Calculated properties

strontium gold germanide Sr2AuGe3 (space group Fmmm) / DFT (r2SCAN) / states at Fermi level with spin-orbit coupling 0.14 per eV per atom
sodium calcium rhenium oxide NaCa2ReO6 (space group P2_1/c) / DFT (r2SCAN) / formation energy -2.5 eV per atom
HfZrAgAu (space group P4mm) / DFT (r2SCAN) / plasma frequency 4.23 eV / rms Fermi velocity 5.11 ×10⁵ m/s / resistivity times mean free path 14.7 ×10⁻¹⁶ Ω m² / lowest plasma frequency 3.86 eV / highest plasma frequency 4.41 eV / resistivity times mean free path along best axis 13.4 ×10⁻¹⁶ Ω m²
Gd-Fe-Ga compound GdFe6Ga6 (space group Immm) / DFT (r2SCAN) / electrons per atom (filled shells, Gd 5d) 2.6 / band centre from the Fermi level (filled shells, Gd 5d) -2.81 eV / electrons per atom (filled shells, Gd 4f) 7.0 / band centre from the Fermi level (filled shells, Gd 4f) -4.87 eV / electrons per atom (filled shells, Fe 3d) 6.7 / band centre from the Fermi level (filled shells, Fe 3d) -2.48 eV
scandium cobalt arsenide ScCoAs (space group P2_1/m) / DFT (r2SCAN) / volume 15 Å³ per atom
rubidium uranium zirconium telluride RbUZrTe5 (space group Pmma) / hybrid DFT (HSE06) / computed band gap 0.0 eV
Pd-Pt-Ag compound Pd14PtAg (space group Amm2) / DFT (r2SCAN) / states at the Fermi level per eV per atom of its element (Pd 4d) 1.19 / states at the Fermi level per eV per atom of its element (Pt 5d) 1.38 / states at the Fermi level per eV per atom of its element (Ag 4d) 0.14
sodium thallium plutonium chloride Na2TlPuCl6 (space group R3) / r2SCAN+rVV10 shifted to the HSE06 gap / onset of direct absorption at 1 per μm 5.43 eV / computed onset above band gap 1.76 eV / onset of direct absorption at 10 per μm 6.23 eV / direct absorption at 589 nm 0.00 per μm / efficiency of an ideal solar cell 0.5 μm thick by direct absorption 0.1 %
mercury neptunium bromide HgNp2Br6 (space group P-31m) / r2SCAN+rVV10 / sizes of spin moments (with spin-orbit coupling, Np) 3.60 μB
nickel gallium germanide Ni13Ga3Ge6 (space group P3_121) / DFT (r2SCAN) / volume 12 Å³ per atom
IrInGa (space group P-62m) / DFT (r2SCAN) / resistivity times mean free path along worst axis 15.1 ×10⁻¹⁶ Ω m²
CuFNbO3 (space group P-1) / DFT (r2SCAN) / hole mass (at 32° from the normal to the bc plane) 9.2 m_e / hole mass (at 17° from c) 11 m_e / hole mass (at 28° from b) 27 m_e
Ta4Al5 (space group I4/mmm) / DFT (r2SCAN) / formation energy -0.3 eV per atom
Rb3Tl3CrBr8 (space group C2/m) / r2SCAN+U+rVV10 / other spins edge below the valence band top 1.01 eV / other spins edge above the conduction band bottom 1.30 eV
scandium palladium antimonide ScPd6Sb2 (space group C2/m) / DFT (r2SCAN) / reflectance (450 nm) 47 % / reflectance (550 nm) 47 % / reflectance (633 nm) 51 % / reflectance (650 nm) 52 %
indium uranium chloride InUCl5 (space group C2/c) / r2SCAN+U / hole mass (at 3° from a) 3.8 m_e / hole mass (along b) 4.5 m_e / hole mass (at 3° from the normal to the ab plane) 16 m_e
V-Pd-Pt compound VPd3Pt (space group Cmcm) / DFT (r2SCAN) / volume 15 Å³ per atom
V-Ni-Pt compound VNi3Pt (space group Cm) / DFT (r2SCAN) / states at the Fermi level per eV per atom of its element (V 3d) 1.05 / states at the Fermi level per eV per atom of its element (Ni 3d) 1.11 / states at the Fermi level per eV per atom of its element (Pt 5d) 0.48
La-Mn-Rh compound La2MnRh2 (space group Immm) / DFT (r2SCAN) / magnetic moment 0.0 μB per atom
SSeTi (space group P6_3mc) / hybrid DFT (HSE06) / computed least direct gap 0.68 eV / computed band gap with spin-orbit coupling 0.13 eV / computed least direct gap with spin-orbit coupling 0.53 eV
Ca-Pd-Zn compound Ca2Pd5Zn12 (space group R-3m) / DFT (r2SCAN) / reflectance (450 nm) 62 % / reflectance (550 nm) 73 % / reflectance (633 nm) 75 % / reflectance (650 nm) 75 %
Y-Ru-Ir compound Y4RuIr3 (space group P4/mmm) / DFT (r2SCAN) / formation energy -0.7 eV per atom
Br2SeY2 (space group R-3m) / r2SCAN+rVV10 / permittivity at 633 nm (ε1) 5.9 / permittivity at 633 nm (ε2) 5.4
Rh2IrZn (space group P4/mmm) / DFT (r2SCAN) / unscreened plasma energy of free electrons 6.21 eV / least unscreened plasma energy over polarisations 5.23 eV / plasmonic quality −ε1/ε2 at 633 nm 0.33 / sunlight absorbed by an opaque piece 26 % / daylight through a 10 nm film 11 % / width of hyperbolic range 0.00 eV